Calculated properties

With RPBE//rev-vdW-DF2, we obtain for the reaction Ru(C6H6)(chd)(g) + 1/3 O3(g) → Ru(s) + 2 C6H6(g) + H2O(g) (chd: 1,3-cyclohexadiene) (remark: this method missed its lab check, putting depositions too far uphill) an E_elec(products) − E_elec(reactants) of -4.19 eV, a ΔG_rxn (200 °C, each gas at 1 bar) of -5.40 eV, a ΔG_rxn (300 °C, each gas at 1 bar) of -5.64 eV and a ΔG_rxn (400 °C, each gas at 1 bar) of -5.88 eV.